Task: estimate the r²SCAN+rVV10 result for SiCl4 on the clean TiO2-terminated tetragonal SrTiO3(001) surface (coverage 0.83 per nm², intact) (remark: the real surface's reconstruction is left out; at best metastable, as a reacted form is lower in r2SCAN+rVV10).
Answer: min. d(Cl–Ti), adsorbate Cl to surface Ti 2.42 Å, min. d(Si–O), adsorbate Si to surface O 1.62 Å and largest-magnitude change in Si-Cl bond length on adsorption (signed) 0.314 Å

Task: estimate the HSE06 result for Pb_Sn defect in a free-standing 1T-SnS2 monolayer (remark: not checked against measurements).
Answer: formation energy when neutral (from fcc Pb and α-Sn) 1.47 eV

Task: estimate the r²SCAN+rVV10 result for a Cl atom (bonded to Si; one of 6 alike) of gaseous hexachlorodisilane (Si2Cl6) (isolated molecule).
Answer: Cl–Si bond length 2.03 Å

Task: estimate the r²SCAN+rVV10 result for monoclinic (P21/c) ZrO2 with Pb on 3.12% of the cation sites and compensating vacancies on 1.56% of the O sites (stress-free, one quasi-random Zr31PbO63 cell).
Answer: mean Born effective charge on Pb atoms 3.37 e, mean Born effective charge on Zr atoms 5.31 e and mean Born effective charge on O atoms -2.67 e

Task: estimate the PBEsol result for the step running along the [1-10] direction on the (110) facet of WSi2 (C11b structure, unreconstructed, one layer high, from the vicinal (1 1 -1) surface with terraces 7.8 Å wide, second lowest-energy edge termination in PBEsol at midway chemical potentials, whose least coordinated atom is Si with 5 neighbours, stoichiometric).
Answer: E_step(unrelaxed) − E_step(relaxed) per step period 303 meV, number of extra broken bonds per step period relative to the terraces (3.13 Å cutoff) 4, step-edge repeat length 4.53 Å and height of the surface step 2.27 Å

Task: estimate the ωB97M-V//ωB97X-D3(BJ) result for the MoF3Cl + Cl⁻ channel of DEA to gaseous MoF3Cl2 (remark: not checked against measurements).
Answer: thermochemical reaction threshold ΔE(0 K) -1.26 eV

Task: estimate the ωB97M-V//ωB97X-D3(BJ) result for dissociative electron attachment to gas-phase AlHBr yielding AlH⁻ + Br (remark: not checked against measurements).
Answer: thermochemical reaction threshold ΔE(0 K) 2.72 eV

Q: What does r2SCAN give for an O atom (bonded to 2 In and 2 Ga; 3.39 Å from the defect) at an O vacancy (charge 0; the missing O was bonded to 2 In and 1 Ga; nearest metals In at 1.5 Å, In at 2.0 Å, Ga at 2.9 Å, Ga at 3.2 Å and In at 3.2 Å) in a-InGaZnO4 at a low density of 5.53 g/cm³ (remark: not checked against measurements; a learned potential made the glass; with the core hole its sign may differ)?
A: The initial-state ΔBE(O 1s) vs. the O mean in the defect-free film is -0.12 eV and the initial-state chemical shift of the O 1s XPS binding energy from the same atom's defect-free value is -0.25 eV.

Task: estimate the r²SCAN+rVV10 result for a C atom (bonded to 3 H and Pt, and to Ru of the surface) of intact adsorbed Pt(MeCp)Me3 on Ru(0001)-p(2×2)-O (θ = 1/4, hcp sites) (coverage 0.99 per nm²) (remark: partly dissociated, with a bond stretched by over 18%).
Answer: shortest C-H bond distance 1.09 Å, maximum C–H bond length 1.14 Å, C–Pt bond length 2.05 Å, adsorbate–substrate bond distance d(C–Ru) 2.47 Å and vertical distance above the highest heavy atom of the adsorbate-free surface 1.2 Å

Task: estimate the r²SCAN+rVV10 result for the ligand transfer Cl* + Hhfac → hfac* + HCl, which hands hfac to a top Mg atom (originally bonded to 5 Cl) on MgCl2(10-14) facet (1.56 nm² cell) (remark: not checked against measurements).
Answer: initial-state adsorption energy E_ads (negative values indicate binding) -0.88 eV, energy of the separated products relative to the separated reactants 0.01 eV, E(adsorbed products) − E(separated reactants) -0.23 eV and desorption energy of the volatile product 0.24 eV

Task: estimate the r²SCAN on r²SCAN+rVV10 geometries result for an La_Hf–V_O pair at the 180° domain wall lying in the (100) plane of the polar o-phase (Pca2₁) of Hf0.5Zr0.5O2 (with the tetragonal pattern reversed and the polar layers in register, cations ordered in planes that alternate along c, charge +1, defect at (0, 0, 0) and (-0.25, -0.25, 0.25) of the non-polar parent's cell, 3-fold O site, one defect per 51 Å² of wall) (remark: not checked against measurements; uncorrected for its images' field, which can attract the wall).
Answer: energy difference between the two domains (absolute value) 0.007 eV

Task: estimate the RPBE ΔSCF on r²SCAN+rVV10 geometries result for a Hf atom (bonded to 3 N and 5 C) of intact adsorbed HfCp(NMe2)3 on bare Ir(111) (coverage 0.98 per nm²) (remark: its lab check passed, but had no case like this; its calibration, in a metal, may not carry over; less sure for a transition metal in a compound).
Answer: Fermi-referenced Hf 4f7/2 XPS binding energy calibrated to a single measured peak 15.83 eV